First-principles data

freestanding (010)-oriented monoclinic ZrO2 (P21/c) thin film with a thickness of 6 cation layers, at +1.5% biaxial strain, bare by HSE06 on r²SCAN+rVV10 geometries (remark: not checked against measurements; the k-mesh can miss a band edge) -> electron affinity measured from the bulk EC to the mean of the two surface vacuum levels 3.49 eV
freestanding (111)-oriented HfO2 thin film 2 cation layers thick, cut from the ferroelectric orthorhombic Pca2_1 phase, polar axis c, with 1 × (OH⁻ added on the positive face and H⁺ added on the negative face) per 45 Å² cell by r²SCAN+rVV10 (remark: not checked against measurements; sensitive to the arrangement of H; the k-mesh can miss a band edge) -> EA (bulk band edge, positive polar face) 2.36 eV, EA (bulk band edge, negative polar face) 1.59 eV
freestanding (100)-oriented Hf0.5Zr0.5O2 thin film 8 cation layers thick, cut from the ferroelectric orthorhombic Pca2_1 phase, polar axis c, Hf and Zr in alternate planes, bare by one-shot HSE06 on r²SCAN+rVV10 orbitals and geometries (remark: not checked against measurements; the k-mesh can miss a band edge) -> EA (bulk band edge, positive polar face) 2.80 eV, EA (bulk band edge, negative polar face) 3.09 eV
unsupported 6-cation-layer slab model of the brookite TiO2 (100) surface, indexed on a 9.2 × 5.4 × 5.1 Å cell, with 1 HF taken up on each face per 28 Å² cell by one-shot HSE06 on r²SCAN+rVV10 orbitals and geometries (remark: not checked against measurements; sensitive to the arrangement of H; one-shot gaps come out too wide in this compound; the k-mesh can miss a band edge) -> electron affinity measured from the bulk EC to the mean of the two surface vacuum levels 4.64 eV